Relaxed structures from a DFT study of interstitial F in MgZnO2 (Pmc21)

They can include metastable forms and reference structures, such as a clean host or a free molecule. Learned potentials proposed many of the starting structures, and made any amorphous part.

A periodic cell (FMg16O32Zn16, charge -1), relaxed in HSE06 with forces of up to 0.11 eV/Å left:
65
Lattice="-6.5291 5.614 5.1527 -6.5291 5.614 -5.1527 -6.5291 -5.614 5.1527" pbc="T T T"
Mg -9.811 4.612 -2.559
Mg -6.512 4.613 -2.56
O -8.161 3.743 -1.957
O -9.814 6.483 -1.992
O -4.871 3.771 -1.932
Mg -9.707 0.928 -0.055
Mg -6.618 0.928 -0.056
Mg -13.03 0.936 0.011
Mg -3.295 0.935 0.011
Zn -8.162 3.777 0.038
Mg -9.783 6.573 -0.028
Zn -11.428 9.361 0.001
Zn -11.428 3.723 0.051
Zn -4.895 3.724 0.052
Mg -13.044 6.562 0.085
O -11.381 1.828 0.598
O -4.942 1.829 0.597
O -13.068 4.675 0.647
O -9.806 4.721 0.616
O -6.518 4.721 0.616
O -11.39 7.484 0.557
O -13.061 10.293 0.622
O -8.162 1.969 0.709
Zn -14.691 1.758 2.531
Zn -11.327 7.542 2.541
Mg -9.79 -0.925 2.63
Mg -6.534 -0.924 2.629
Zn -11.409 1.861 2.588
Zn -4.915 1.862 2.587
Mg -16.268 4.677 2.646
Mg -13.111 4.676 2.643
Mg -9.802 4.671 2.585
Mg -6.52 4.672 2.585
Zn -14.691 7.46 2.604
Zn -8.162 1.892 2.656
O -16.461 6.625 3.041
O -12.921 6.624 3.043
O -14.689 3.567 3.109
O -8.162 -1.853 3.203
O -4.924 -1.842 3.22
O -13.038 0.869 3.161
O -11.437 3.759 3.164
O -8.161 3.793 3.199
O -4.885 3.759 3.165
O -9.77 6.533 3.196
O -9.79 0.934 3.258
O -6.533 0.934 3.257
F -14.693 5.653 4.254
Mg -13.069 0.96 5.126
Zn -8.162 -1.896 5.2
Mg -9.809 0.948 5.239
Zn -14.691 3.748 5.162
Zn -11.425 3.748 5.153
Zn -8.162 3.742 5.173
O -8.162 -3.804 5.705
O -11.463 1.871 5.709
O -9.784 -0.939 5.802
O -14.691 1.854 5.754
O -8.162 1.865 5.76
O -16.385 4.66 5.84
O -12.998 4.661 5.838
O -9.792 4.679 5.775
Zn -14.691 1.885 7.746
Zn -11.527 1.929 7.693
O -13.083 0.92 8.349

A periodic cell (FMg16O32Zn16, net moment 1 μB), relaxed in HSE06:
65
Lattice="-6.5291 5.614 5.1527 -6.5291 5.614 -5.1527 -6.5291 -5.614 5.1527" pbc="T T T"
Mg -6.51 4.619 -2.563
O -8.162 3.775 -1.959
O -4.904 3.754 -1.925
O -9.819 6.486 -1.946
Mg -13.009 0.937 -0.007
Mg -9.769 0.916 -0.014
Mg -6.554 0.916 -0.015
Mg -3.314 0.937 -0.007
Zn -11.395 3.742 0.048
Zn -8.161 3.746 0.031
Zn -4.928 3.742 0.048
Mg -13.049 6.647 0.047
Mg -9.786 6.566 0.03
Zn -11.391 9.386 0.032
O -13.021 4.755 0.539
O -11.405 1.857 0.613
O -8.161 1.86 0.592
O -4.918 1.857 0.613
O -9.779 4.702 0.649
O -6.544 4.702 0.649
O -11.389 7.51 0.593
O -13.05 10.308 0.618
O -14.691 3.471 2.314
Zn -14.69 1.557 2.504
Mg -13.096 4.72 2.544
Mg -3.284 -0.995 2.59
Zn -11.433 1.896 2.595
Zn -8.161 1.894 2.578
Zn -4.889 1.896 2.595
Mg -9.813 4.655 2.612
Mg -6.51 4.654 2.612
Zn -14.69 7.504 2.622
Zn -11.385 7.526 2.574
Mg -9.826 -0.887 2.762
Mg -6.497 -0.887 2.762
O -16.381 6.605 3.144
O -13 6.606 3.143
O -8.162 -1.852 3.194
O -4.89 -1.86 3.228
O -13.032 0.872 3.207
O -9.796 1.008 3.24
O -6.527 1.008 3.24
O -11.493 3.788 3.189
O -8.162 3.774 3.185
O -4.83 3.788 3.188
O -9.798 6.528 3.188
F -14.689 4.858 3.935
Zn -8.161 -1.86 5.232
Mg -13.066 0.951 5.183
Mg -9.803 1.033 5.2
Zn -11.461 3.772 5.184
Zn -8.161 3.769 5.165
O -8.161 -3.822 5.657
O -9.831 -0.859 5.691
O -11.463 1.896 5.746
Zn -14.69 3.812 5.673
O -14.69 1.888 5.771
O -8.162 1.905 5.788
O -9.802 4.694 5.771
O -16.392 4.73 5.954
O -12.989 4.731 5.955
Mg -9.756 -0.894 7.697
Zn -11.466 1.912 7.727
Zn -14.69 1.851 7.809
O -13.053 0.914 8.34

A periodic cell (FMg16O32Zn16, charge +1), relaxed in DD-RSH-CAM with forces of up to 0.38 eV/Å left:
65
Lattice="-6.5291 5.614 5.1527 -6.5291 5.614 -5.1527 -6.5291 -5.614 5.1527" pbc="T T T"
Mg -6.573 4.651 -2.588
O -8.207 3.75 -2.021
O -4.925 3.753 -2.038
O -9.846 6.515 -1.997
Zn -11.678 9.235 -0.093
Mg -3.328 0.932 -0.029
Mg -9.807 1.041 -0.029
Mg -6.581 1.048 -0.012
Zn -11.47 3.717 0
Zn -8.207 3.79 -0.037
Zn -4.934 3.76 -0.039
Mg -9.864 6.507 -0.033
O -11.468 1.82 0.565
O -8.219 1.946 0.573
O -4.919 1.914 0.558
O -13.101 4.676 0.589
O -9.852 4.682 0.591
O -6.559 4.696 0.578
O -11.462 7.456 0.578
O -13.095 10.308 0.596
O -7.414 -0.684 0.733
O -5.981 -0.715 0.731
Zn -14.739 1.789 2.504
Zn -11.47 1.833 2.543
Zn -4.942 1.842 2.531
Mg -9.822 4.648 2.543
Mg -13.089 4.659 2.542
Mg -6.57 4.65 2.532
Mg -3.326 -0.975 2.554
Mg -6.574 -0.946 2.641
Zn -8.184 1.877 2.558
Zn -14.729 7.477 2.565
Zn -11.468 7.464 2.582
Mg -9.807 -0.965 2.663
O -9.82 0.904 3.147
O -14.751 3.719 3.084
O -11.463 3.725 3.119
O -8.205 -1.903 3.182
O -4.938 -1.897 3.181
O -13.102 0.907 3.164
O -6.567 0.932 3.201
O -8.191 3.757 3.152
O -4.922 3.752 3.15
O -16.353 6.494 3.186
O -13.104 6.515 3.178
O -9.845 6.507 3.156
Zn -14.768 3.496 4.954
Zn -11.247 3.619 5.05
Mg -6.569 -4.681 5.108
Mg -13.081 0.917 5.128
Mg -9.806 0.933 5.123
Zn -8.185 3.732 5.136
Zn -8.195 -1.911 5.161
Mg -6.58 0.924 5.155
O -8.203 -3.798 5.7
O -9.822 -0.921 5.704
O -14.752 1.793 5.728
O -11.448 1.819 5.72
O -8.197 1.848 5.732
O -9.775 4.683 5.741
F -16.494 4.753 5.799
Mg -9.847 -0.951 7.651
Zn -11.46 1.853 7.724
Zn -14.734 1.835 7.751
O -13.09 0.892 8.297

A periodic cell (FMg16O32Zn16, net moment 1 μB), relaxed in DD-RSH-CAM with forces of up to 0.14 eV/Å left:
65
Lattice="-6.5291 5.614 5.1527 -6.5291 5.614 -5.1527 -6.5291 -5.614 5.1527" pbc="T T T"
Mg -9.77 4.685 -2.58
Mg -6.532 4.703 -2.636
O -8.148 3.747 -2.023
O -4.913 3.756 -2.019
O -9.766 6.555 -1.992
Mg -9.748 0.932 -0.038
Mg -6.528 0.945 -0.012
Mg -3.307 0.93 -0.036
Zn -11.405 3.817 -0.034
Zn -8.1 3.755 0
Zn -4.952 3.752 0.003
Mg -9.754 6.576 -0.009
Zn -11.373 9.327 0.035
O -11.366 1.905 0.412
O -13.058 10.275 0.473
O -8.154 1.844 0.576
O -4.901 1.843 0.577
O -13.056 4.707 0.605
O -9.754 4.71 0.586
O -11.412 7.443 0.583
O -6.525 4.489 0.912
O -13.045 1.184 2.246
Zn -14.847 1.991 2.416
Zn -11.254 1.997 2.416
Mg -6.528 -0.922 2.544
Mg -9.815 -0.927 2.573
Zn -8.151 1.871 2.556
Zn -4.901 1.87 2.557
Mg -13.056 4.665 2.573
Mg -9.772 4.69 2.555
Zn -14.672 7.478 2.566
Zn -11.442 7.483 2.568
Mg -6.527 4.557 2.82
O -8.166 -1.79 3.146
O -4.891 -1.793 3.144
O -14.705 3.777 3.146
O -11.405 3.781 3.146
O -9.814 0.942 3.163
O -6.526 0.933 3.174
O -8.226 3.716 3.218
O -4.828 3.715 3.219
O -16.294 6.527 3.17
O -13.056 6.523 3.178
O -9.822 6.53 3.172
F -13.106 0.256 4.038
Mg -6.528 -4.645 5.122
Zn -8.177 -1.797 5.121
Mg -9.829 0.96 5.146
Mg -6.527 0.955 5.144
Zn -14.679 3.72 5.154
Zn -11.436 3.719 5.153
Zn -8.213 3.712 5.187
O -8.219 -3.71 5.564
O -9.829 -0.906 5.741
O -8.171 1.827 5.734
O -13.057 4.693 5.734
Mg -13.062 0.833 5.794
O -14.712 1.88 5.834
O -11.407 1.874 5.825
O -16.302 4.701 5.766
O -9.814 4.699 5.766
Mg -9.81 -0.928 7.709
Zn -14.758 1.931 7.82
Zn -11.357 1.928 7.815
O -13.057 0.923 8.225

A periodic cell (FMg16O32Zn16, charge -1), relaxed in DD-RSH-CAM with forces of up to 0.11 eV/Å left:
65
Lattice="-6.5291 5.614 5.1527 -6.5291 5.614 -5.1527 -6.5291 -5.614 5.1527" pbc="T T T"
Mg -9.804 4.63 -2.558
Mg -6.52 4.631 -2.558
O -8.162 3.741 -1.963
O -9.812 6.492 -1.98
O -4.883 3.772 -1.944
Mg -13.032 0.933 0.006
Mg -9.7 0.91 -0.047
Mg -6.624 0.91 -0.048
Mg -3.292 0.933 0.006
Zn -11.421 3.727 0.042
Zn -4.902 3.727 0.043
Zn -8.162 3.78 0.038
Mg -9.784 6.575 -0.017
Zn -11.431 9.357 0.008
Mg -13.048 6.554 0.07
O -11.387 1.83 0.591
O -4.937 1.831 0.591
O -13.062 4.674 0.64
O -9.803 4.724 0.623
O -6.521 4.725 0.624
O -11.399 7.476 0.559
O -13.063 10.297 0.626
O -8.162 1.97 0.699
Zn -14.691 1.777 2.54
Zn -11.348 7.529 2.549
Mg -9.794 -0.932 2.63
Mg -6.529 -0.931 2.63
Zn -11.409 1.859 2.585
Zn -8.162 1.891 2.647
Zn -4.914 1.859 2.585
Mg -16.276 4.681 2.63
Mg -13.104 4.68 2.628
Mg -9.802 4.676 2.587
Mg -6.521 4.676 2.588
Zn -14.691 7.45 2.604
O -14.69 3.594 3.091
O -16.447 6.613 3.055
O -12.934 6.612 3.056
O -8.162 -1.851 3.204
O -4.912 -1.842 3.208
O -13.041 0.878 3.173
O -9.79 0.928 3.248
O -6.533 0.929 3.248
O -11.435 3.761 3.166
O -8.162 3.793 3.198
O -4.888 3.761 3.167
O -9.77 6.535 3.195
F -14.692 5.65 4.302
Mg -13.068 0.961 5.135
Zn -8.162 -1.893 5.201
Mg -9.804 0.94 5.224
Zn -11.423 3.743 5.16
Zn -8.162 3.743 5.178
Zn -14.691 3.777 5.152
O -8.162 -3.806 5.708
O -14.691 1.865 5.744
O -11.454 1.862 5.711
O -9.791 -0.939 5.794
O -8.161 1.859 5.754
O -16.39 4.654 5.847
O -12.992 4.655 5.847
O -9.79 4.683 5.779
Zn -14.691 1.886 7.741
Zn -11.505 1.915 7.702
O -13.083 0.921 8.347

A periodic cell (FMg16O32Zn16, net moment 1 μB), relaxed in DD-RSH-CAM with forces of up to 0.14 eV/Å left:
65
Lattice="-6.5291 5.614 5.1527 -6.5291 5.614 -5.1527 -6.5291 -5.614 5.1527" pbc="T T T"
Mg -9.815 4.621 -2.556
Mg -6.508 4.621 -2.556
O -8.162 3.776 -1.963
O -4.899 3.76 -1.929
O -9.819 6.481 -1.942
Mg -13.017 0.934 -0.006
Mg -9.77 0.919 -0.01
Mg -6.553 0.919 -0.011
Mg -3.305 0.934 -0.006
Zn -11.402 3.746 0.047
Zn -4.921 3.746 0.047
Zn -8.161 3.751 0.032
Mg -13.05 6.632 0.042
Mg -9.786 6.567 0.03
Zn -11.4 9.383 0.034
O -11.411 1.856 0.609
O -8.161 1.86 0.595
O -4.911 1.856 0.609
O -13.032 4.75 0.554
O -11.395 7.502 0.594
O -13.053 10.309 0.628
O -9.783 4.707 0.651
O -6.54 4.707 0.651
O -14.691 3.466 2.356
Zn -14.69 1.533 2.49
Zn -11.437 1.896 2.595
Zn -8.161 1.893 2.586
Zn -4.886 1.896 2.595
Mg -16.288 4.732 2.554
Mg -13.094 4.732 2.554
Mg -9.81 4.663 2.61
Mg -6.513 4.663 2.61
Zn -14.69 7.502 2.619
Zn -11.39 7.523 2.58
Mg -9.83 -0.883 2.736
Mg -6.493 -0.883 2.736
O -4.895 -1.854 3.224
O -8.162 -1.84 3.163
O -13.033 0.867 3.211
O -9.8 0.999 3.24
O -6.523 0.999 3.24
O -11.488 3.795 3.185
O -8.162 3.78 3.183
O -4.834 3.795 3.185
O -9.797 6.529 3.192
O -16.378 6.605 3.153
O -13.003 6.605 3.153
F -14.69 4.842 3.936
Zn -8.161 -1.859 5.202
Mg -13.066 0.953 5.183
Mg -9.801 1.018 5.195
Zn -11.453 3.769 5.187
Zn -8.161 3.766 5.169
O -8.161 -3.818 5.654
O -9.82 -0.864 5.707
O -11.457 1.888 5.747
Zn -14.69 3.826 5.665
O -14.691 1.891 5.772
O -8.161 1.896 5.781
O -9.799 4.695 5.78
O -16.396 4.734 5.941
O -12.984 4.734 5.942
Zn -11.462 1.908 7.733
Zn -14.69 1.851 7.808
O -13.055 0.915 8.345
